TaAu3 [P4/mmm] | r2SCAN | shear modulus: 41.7 GPa | Young's modulus E: 116 GPa | lateral contraction ratio ν: 0.39 | crystallographic density Dx: 18.4 g/cm^3 | K: 173 GPa | Ranganathan–Ostoja-Starzewski anisotropy index: 0.59
Bi2FeO6Ti [C2/c, #15] | r²SCAN+U | absolute local spin moment on Fe including SOC: 3.45 μB
GeSe3V [P-1, #2] | r²SCAN+rVV10 | ΔHf: -0.62 eV atom⁻¹
C3CuHf4 [P6_3/mmc, #194] | r2SCAN | electronic density of states at the Fermi level N(EF): 0.39 per eV per atom
Ca2O6TcY [P2_1/c, #14] | HSE06 | computed energy band gap: 1.38 eV
InMgPd4Sc2 [P4/mmm, #123] | r2SCAN | number of 3d electrons per scandium atom in filled states: 1.7 | occupied Sc 3d band center relative to the Fermi level: -2.55 eV | number of 4d electrons per palladium atom in filled states: 9.4 | occupied Pd 4d band center relative to the Fermi level: -3.41 eV | number of 5s electrons per indium atom in filled states: 1.2 | occupied In 5s band center relative to the Fermi level: -6.23 eV
HfRhAu [P4/nmm] | r2SCAN | real dielectric function ε1(633 nm): 7.7 | ε2 at 633 nm: 8.9
NaOsO4 [I41/a] | HSE06 | computed minimum direct energy gap: 2.02 eV